1. V3Rh2 (space group I4/mmm): DFT (PBEsol) calculated band gap 0.00 eV
2. W3Mo2S6Se4 (space group Cm, no. 8): r2SCAN+rVV10 calculated band gap 1.05 eV
3. CuSn2Sb3 (space group Cc, no. 9), Ga_Sn center (site 2 of 2), 1/12 substitution: HSE06 hybrid DFT substitution energy -0.25 eV
4. Hf3Zr2S4Se6 (space group Cm, no. 8), free-standing 2D crystal, layer count 1: rVV10 cleavage energy 0.38 J/m2
5. BaPb3SeS3 (space group I4/mmm, no. 139): HSE06 hybrid DFT (remark: doubtful: the cell and its end members may not have kept one structure) energy of mixing from BaPb3S4 and BaPb3Se4 in the P4/mmm structure 1.211 meV/atom
6. RbK2Cu3As2 (space group R-3m, no. 166), neutral Vac_K center, 32-atom simulation cell, with respect to the elemental phases: HSE06 hybrid DFT (remark: doubtful: it includes the strain energy of another functional's geometry) formation energy 2.10 eV
7. Sc8S4AsSe7 (space group C2), close pair: HSE06 hybrid DFT (remark: doubtful: it includes the strain energy of another functional's geometry) interaction energy of the pair (negative for attraction) -1.656 eV
8. Pd3NiSi4 (space group Pm, no. 6), neutral Vac_Pd center (site 2 of 3), 32 atoms per supercell: DFT (PBEsol) density of states within about 0.4 eV of the Fermi level 0.290 states/eV per atom
9. Fe2PtPd (space group P4/mmm), (110) surface, 7.6 Å film: HISS (remark: doubtful: the run may have ended in a false, metastable or unconverged electronic or spin state) net magnetic moment 1.87 μB/atom
10. Ti3MnRh2 (space group P4/mmm, no. 123), W_Ti center (14-fold site), 1/12 substitution: r2SCAN meta-GGA lattice constant a 3.053 Å, lattice constant c 9.098 Å, mean distance from the doped site to its 14 nearest neighbours 2.807 Å, change in volume per atom 0.226 %
11. KCN (space group Pmmn), O substituting for N, 1 in 8: v2-sregTM net spin moment of the cell 1.012 μB, largest spin moment on one atom 0.284 μB
12. Sc4Se3STe2 (space group Cm): r2SCAN+rVV10 formation energy -1.78 eV/atom
13. As3Se4 (space group C2/m): r2SCAN+D3(BJ) density 5.450 g/cm³, mean distance to the nearest neighbour 2.540 Å, mean distance from Se to its 3 nearest neighbours 2.663 Å
14. hcp Fe (space group P63/mmc), Cu substituting for Fe, 1 in 36: optB86b-vdW density of states within about 0.4 eV of the Fermi level 1.338 states/eV per atom, largest spin moment on one atom 0.269 μB
15. CuInGa4Se8 (space group P-42m, no. 111), neutral H_i center, 28-atom simulation cell, with respect to the elemental phases: OFR2 (remark: doubtful: it includes the strain energy of another functional's geometry) formation energy 1.33 eV
16. Sn3Si5Ge8 (space group Pm, no. 6), Al_Si center (site 3 of 5), 1/10 substitution: DFT (PBEsol) substitution energy -0.04 eV
17. Sn2GeSi (space group I212121): DFT-LDA calculated gap between filled and empty levels 0.000 eV
18. Ca3Mg4 (space group P6_3/m, no. 176), (0001) slab, d_slab = 13.6 Å: r2SCAN meta-GGA surface energy 0.56 J/m2
19. triclinic CaGe2O5, W_Ca center, 1/4 substitution: DFT (PBEsol) substitution energy 8.46 eV
20. Mo2Ru5 (space group R-3m), (11-20) surface, 5.4 Å film: DFT (PBEsol) density of states within about 0.2 eV of the Fermi level 1.215 states/eV per atom
21. SrCO3 (space group Ama2), (110) surface, 5.4 Å film: HISS ionization energy 7.67 eV
22. L12-ordered CoPt3, (111) slab, d_slab = 8.8 Å: DFT (PBEsol) surface energy 1.94 J/m2
23. LiNbO3-type ZnTiO3 (space group R3c, no. 161), Cr_Ti center, 1/8 substitution: r2SCAN meta-GGA substitution energy 4.03 eV
24. Sr3Ag2Ga7 (space group C2/m, no. 12), neutral Vac_Sr center (20-fold site), 36 atoms per supercell: r2SCAN meta-GGA mean outward shift of the defect site's first shell of neighbours -0.093 Å, largest shift of a host atom 0.525 Å
25. Ti3Ni3GeSi2 (space group P-62m, no. 189), (10-10) slab, d_slab = 5.3 Å: DFT-LDA work function 3.66 eV
26. Zr3S5Te (space group P31m, no. 157): GLLB-SC mean electron effective mass 0.68 m_e
27. URh2Ge2 (space group P4/nmm, no. 129), (100) slab, d_slab = 6.2 Å: r2SCAN meta-GGA (remark: not the ground state) calculated band gap 0.00 eV; vs measured: bulk URh2Ge2 (phase not stated): band gap 0 eV (a metal, no gap)
28. CoPt2Al4 (space group R-3m, no. 166), (0001) slab, d_slab = 20.3 Å: HSE06 hybrid DFT calculated band gap 0.00 eV
29. MgScPd4Sn2 (space group R-3m, no. 166), (11-20) slab, d_slab = 11.4 Å: v2-sregTM density of states within about 0.2 eV of the Fermi level 0.473 states/eV per atom
30. CaAl2Te4 (space group P4/nbm): PET-OMat-S (machine-learned potential) formation energy -0.78 eV/atom
31. ScZrRuAg (space group P4mm, no. 99), (110) slab, d_slab = 6.7 Å: DFT (PBEsol) surface energy 1.56 J/m2
32. CuAu-ordered CuInS2 (space group P-4m2), Au substituting for In, 1 in 8: B1WC calculated widest gap near the Fermi level 0.569 eV, calculated gap between filled and empty levels 0.000 eV; vs measured: undoped CuInS2 (chalcopyrite, I-42d): band gap 1.5 eV